Calculated properties

formula; functional; remark; result
cadmium sulfide (100) [F-43m]/InPS₄ (100) [I-4] interface; r²SCAN+rVV10 with HSE06 band edges; -; "valence offset (film less substrate) -0.49 eV; conduction offset (film less substrate) -1.85 eV"
zinc metavanadate (10-1) [C2/m]/calcium titanium silicate (100) [P2₁/c] stack; r²SCAN+rVV10; -; "work of separation 1.19 J/m²; shortest distance across 1.91 Å; interface dipole 0.46 eV"
HoMg (110) [Pm-3m] on zirconia (210) [Pca2₁]; r²SCAN+rVV10 with HSE06 band edges; "this method failed a lab check: a barrier's change between two metals on one substrate; 4f levels left out"; "electron barrier 0.86 eV; hole barrier 4.64 eV"
copper (001)/titanium carbide (110) stack; r²SCAN+rVV10; -; spacing 1.53 Å
boron phosphide (110) [F-43m]/cadmium diphosphide (100) [Pna2₁] interface; r²SCAN+rVV10 with HSE06 band edges; -; "valence offset (film less substrate) 0.43 eV; conduction offset (film less substrate) 0.26 eV"
β-Ga₂O₃/β-Ga₁.₇₅Al₀.₂₅O₃ interface, coherently strained to (010)-oriented β-Al₀.₅Ga₁.₅O₃; a dielectric-dependent hybrid+SOC; this method failed a lab check: barrier for holes; hole barrier from the first layer into the second -0.023 eV
amorphous Ge₀.₇B₀.₃O₁.₈₅ deposited on silicon; r²SCAN; "a learned potential made the glass; this method failed its lab check"; "insulator density 3.093 g/cm³; insulator's optical permittivity 2.364"
Ti₃Ge (110) [I-4] on scandium niobate (010) [P2/c]; r²SCAN+rVV10 with HSE06 band edges; this method failed a lab check: a barrier's change between two metals on one substrate; "electron barrier 0.81 eV; hole barrier 4.33 eV"
amorphous Al0.6Zn0.4O1.3 on 4H-SiC; r²SCAN with hybrid band edges; "a learned potential made the glass; this method failed a lab check: barrier for electrons"; electron barrier -0.079 eV
zirconium ditelluride (0001) [P-3m1]/zinc silicon arsenide (110) [I-42d] stack; r²SCAN+rVV10; this method failed a lab check: work of separation; work of separation 0.25 J/m²
CoSn2 on AlGaN2(000-1); r²SCAN with HSE06 band edges; this method failed its lab check; "electron barrier 2.54 eV; hole barrier 1.65 eV"
Au₃Be/amorphous alumina stack; r²SCAN with HSE06 band edges; "a learned potential made the glass; doubtful"; hole barrier 4.038 eV
trinickel silicide/gallium arsenide (001) Schottky contact; r²SCAN; -; interface energy 1.15 J/m²
zirconium dichloride (0001) [R3m]/magnesium phosphide (100) [Ia-3] interface; r²SCAN+rVV10 with HSE06 band edges; -; "valence offset (film less substrate) 1.13 eV; conduction offset (film less substrate) 0.27 eV"
crystalline MoWC₂/amorphous hafnium oxide stack, with 2 O/nm² at the interface; r²SCAN; a learned potential made the glass; "work function of the parted electrode 5.291 eV; unrelaxed work of separation 2.621 J/m²"
potassium (110)/Ca-terminated calcium zirconate (010) stack; r²SCAN+rVV10; this method failed a lab check: a work of adhesion's change between two substrates; "work of separation 0.37 J/m²; work of adhesion (at most twice the metal's surface energy) 0.26 J/m²; contact angle 0 degrees"
Si₃Ge (112) [P-4m2] [diamond structure (110)]/AlGaAs₂ (112) [P-4m2] [zincblende (110)] stack; r²SCAN+rVV10; -; "work of separation 2.35 J/m²; shortest distance across 2.39 Å; interface dipole 0.28 eV"
ruthenium aluminide (110) [Pm-3m] on Sr₃Ti₂O₇ (001) [I4/mmm]; r²SCAN+rVV10 with HSE06 band edges; this method failed a lab check: a barrier's change between two metals on one substrate; "electron barrier 0.63 eV; hole barrier 2.82 eV"
Al₃Ga/amorphous hafnium silicate stack; r²SCAN; a learned potential made the glass; "work function of the parted electrode 4.185 eV; unrelaxed work of separation 1.157 J/m²"
amorphous Hf₀.₉Y₀.₁O₁.₉₅ deposited on gallium nitride; dielectric-dependent PBE0; a learned potential made the glass; calculated insulator gap 6.167 eV
ruthenium diboride/Ga₂AsSb (110) Schottky contact; r²SCAN; -; interface energy 1.18 J/m²
lithium selenide (111) [Fm-3m]/SnSb₂Te₄ (0001) [R-3m] stack; r²SCAN+rVV10; -; "work of separation 0.29 J/m²; shortest distance across 2.90 Å; interface dipole -0.19 eV"
4H silicon carbide (11-20)/Ba₄As₂O (001) [I4/mmm] stack; r²SCAN+rVV10; -; "work of separation 1.37 J/m²; shortest distance across 2.52 Å; interface dipole 2.45 eV"
copper (110) [Fm-3m]/indium arsenide (110) [F-43m] stack; r²SCAN+rVV10; -; "shortest distance across 2.45 Å; interface dipole 0.22 eV"
zinc sulfide (10-10) [P6₃mc] [4H polytype]/strontium metavanadate (100) [Pnma] stack; r²SCAN+rVV10; -; "work of separation 0.49 J/m²; shortest distance across 1.98 Å; interface dipole -0.11 eV"
Zr₅Si₃/aluminum phosphide (001) Schottky contact; r²SCAN with HSE06 band edges; "this method failed a lab check: a barrier's change between two contacts on one III–V crystal; this method failed a lab check: a barrier's change between two nitrides or other such compounds on Si or Ge"; "electron barrier 0.54 eV; hole barrier 1.71 eV"
lead selenide (110) [Fm-3m]/strontium metaniobate (010) [P2₁/c] interface; r²SCAN+rVV10 with HSE06 band edges; -; valence offset (film less substrate) 3.49 eV
ScNiSi/diamond (111) Schottky contact; r²SCAN with HSE06 band edges; this method failed its lab check; "electron barrier 4.02 eV; hole barrier 1.27 eV"
R-3m NaLuS2(10-14) on Pm-3m BaSnO3(110); r²SCAN+rVV10; -; "work of separation 0.96 J/m²; shortest distance across 2.12 Å; interface dipole 0.28 eV"
Fm-3m K2S(111) on I4/mmm Ba2PbO4(001); r²SCAN+rVV10 with HSE06 band edges; -; "valence offset (film less substrate) 0.48 eV; conduction offset (film less substrate) 1.43 eV"
largely disordered Ba3Ir on amorphous ZrO2 with 2 O/nm² between them; r²SCAN; a learned potential made the glass; "work function of the parted electrode 2.452 eV; unrelaxed work of separation 2.924 J/m²"
amorphous Ta₀.₆Si₀.₄O₂.₃ deposited on germanium; dielectric-dependent PBE0; "a learned potential made the glass; this method failed its lab check"; calculated insulator gap 6.379 eV